According to r2SCAN on HSE06 geometries, a complex of Pt at a substitutional site and S at a substitutional site in diamond cubic Si (Fd3̄m, #227) (charge -1, spin 1/2, about Cs symmetry, nucleus: Si with 1 Pt at 2.35 Å and 3 Si at 2.35 to 2.37 Å, 2.35 Å from the atom with the most spin, mean of 2 alike) (remark: this charge is never the stable one; the isotropic part lacks core polarization) has an isotropic HFCC of ²⁹Si of -121 MHz and an axial component b of the ²⁹Si hyperfine tensor (A∥ = a + 2b) of -13.5 MHz.
According to DD-PBE0 on HSE06 geometries, a complex of a substitutional As impurity at the Si site and a substitutional Zr impurity at the Si site in quartz (SiO₂) (P3₂21, #154) (charge 0, spin 1/2, about C1 symmetry, nucleus: Si with 4 O at 1.61 to 1.63 Å, 3.11 Å from the atom with the most spin) (remark: this charge is never the stable one; the isotropic part lacks core polarization) has an isotropic HFCC of ²⁹Si of -15.1 MHz and an axial component b of the ²⁹Si hyperfine tensor (A∥ = a + 2b) of -2.77 MHz.
At the PBEsol on HSE06 geometries level, a complex of a substitutional Cl impurity at the C site and a substitutional P impurity at the Si site in 4H-SiC (P6₃mc, #186) (4H polytype, charge -1, spin 1/2, on the hexagonal site of C and the quasi-cubic site of Si, about C1 symmetry, nucleus: Si with 4 C at 1.88 to 1.90 Å, 2.67 Å from the atom with the most spin) (remark: the isotropic part lacks core polarization) shows an isotropic HFCC of ²⁹Si of -4.13 MHz and an axial component b of the ²⁹Si hyperfine tensor (A∥ = a + 2b) of -2.05 MHz.